Calculations on HfNbN2 (space group P-6) with PET-OMat-S (machine-learned potential) yield a lowest optical phonon at the zone centre (negative if imaginary) of 135.8 cm⁻¹.
Calculations on ScTaO4 (scandium orthotantalate) (space group Cmc21) with MACE-MPA-0+D3(BJ) (machine-learned potential) yield a lowest optical phonon at the zone centre (negative if imaginary) of 56.75 cm⁻¹.
Calculations on ZnSiN2 (zinc silicon nitride) (space group P3m1) (-1.6% axial strain in the [1-100] direction) with PET-OMAD-S (machine-learned potential) yield a lowest optical phonon at the zone centre (negative if imaginary) of 165.4 cm⁻¹.
Calculations on Pt2Mo-type Ni2V (-1% axial strain in the [100] direction) with MEAM (force field) (remark: doubtful: it relaxed to a cell whose proportions differ from the given one's by over 8%) yield a lowest optical phonon at the zone centre (negative if imaginary) of 230.6 cm⁻¹.
Calculations on WZ indium monophosphide (strained +4.5% in shear between [11-20] and [1-100]) with GFN1-xTB (tight binding) yield a lowest optical phonon at the zone centre (negative if imaginary) of 45.41 cm⁻¹.
With MACE-MPA-0 (machine-learned potential), we obtain for Ga3PAs2 (space group Cm) (+1% axial strain in the [010] direction) a lowest optical phonon at the zone centre (negative if imaginary) of 68.80 cm⁻¹.
Calculations on ordered Cd0.5Zn0.5Te (space group P3m1) with PBEsol+D3 yield a lowest optical phonon at the zone centre (negative if imaginary) of 20.99 cm⁻¹.
With PET-OMat-S (machine-learned potential), we obtain for NiAs-type manganese monoselenide (-1% axial strain in the [1-100] direction) a lowest optical phonon at the zone centre (negative if imaginary) of 126.8 cm⁻¹.
Calculations on RbC8 (rubidium graphite) (space group P6/mmm) with PBE+D3 yield a lowest optical phonon at the zone centre (negative if imaginary) of 52.84 cm⁻¹.
With GFN1-xTB (tight binding), we obtain for wurtzite SiGe (space group P63mc) (+0.8% biaxial strain in the (10-10) plane) a lowest optical phonon at the zone centre (negative if imaginary) of 64.39 cm⁻¹.
With MEAM (force field), we obtain for Al2Ti (space group Cmmm) (+0.75% axial strain in the [001] direction) a lowest optical phonon at the zone centre (negative if imaginary) of 184.7 cm⁻¹.
Calculations on zinc-blende GaP (space group F-43m) (+3% shear strain between [110] and [001]) with GGA-PBEsol yield a lowest optical phonon at the zone centre (negative if imaginary) of 351.4 cm⁻¹.
With PET-OMAD-S (machine-learned potential), we obtain for ordered CdS0.125Se0.5Te0.375 (space group P3m1) a lowest optical phonon at the zone centre (negative if imaginary) of 15.06 cm⁻¹.
Calculations on 3R-tungsten(IV) sulfide with SevenNet-l3i5+D3(BJ) (machine-learned potential) yield a lowest optical phonon at the zone centre (negative if imaginary) of 242.9 cm⁻¹.
Calculations on Al2BiLaO6 (space group P-3m1) with SevenNet-0 (machine-learned potential) yield a lowest optical phonon at the zone centre (negative if imaginary) of 70.46 cm⁻¹.
Calculations on YAgO2 (space group P63/mmc) (+3.6% biaxial strain in the (0001) plane, other dimensions held) with GGA-PBE yield a lowest optical phonon at the zone centre (negative if imaginary) of 38.18 cm⁻¹, a mean electronic relative permittivity of 4.786, a long-wavelength refractive index (mean over directions) of 2.188 and a birefringence (extraordinary less ordinary index) of -0.030.